Calculated properties

## Ba2NpMoO6 [I4/m]
r²SCAN+U results
electron density-of-states effective mass: 8.9 m₀
effective density of states in the conduction band at 300 K: 6.6e+20 per cm³
CB1–CB2 separation within the CBM spin channel: 0.12 eV
effective mass (holes): 7.8 m₀
effective hole mass for density of states calculations: 5.7 m₀
valence band effective density of states N_v at 300 K: 3.4e+20 per cm³

## Li3Y3ZrTe8 [R-3m]
r²SCAN+rVV10 results
ΔE_hull: 18 meV per atom
energy of cohesion: 4.35 eV per atom
ρ_calc: 5.24 g/cm3
SOC-corrected formation energy: -1.411 eV per atom

## La2RhZn [P2/m]
DFT (r2SCAN) results
Zn 3d orbital occupancy per atom: 9.9
DOS-weighted average of E − E_F over occupied Zn 3d states: -7.24 eV

## BaZnSn2S6 [C2/c]
r²SCAN+rVV10 results
hole mass along the b-axis: 0.63 m₀
hole effective mass at 13° from the a* axis: 0.87 m₀
hole effective mass m_h* at 13° from [001]: 3.5 m₀

## BaRhIn3Sn [Pmma]
DFT (r2SCAN) results
incompressibility: 48 GPa

## Rh5Zn4Si [P4/mmm]
DFT (r2SCAN) results
shortest Rh–Si distance: 2.50 Å
shortest Rh–Zn distance: 2.55 Å

## Mg2FeRh4Sn [P4/mmm]
DFT (r2SCAN) results
volume-specific absorption cross-section σ_abs/V of a small sphere in H₂O (400–700 nm): 13 μm²/μm³
volume-specific absorption cross-section σ_abs/V of a small sphere in H₂O (700–1350 nm): 5.1 μm²/μm³

## Ba2Zn3In2 [C2/m]
DFT (r2SCAN) results
imaginary part of the interband dielectric function at 3 eV: 11
imaginary part of the interband dielectric function at 5 eV: 4.6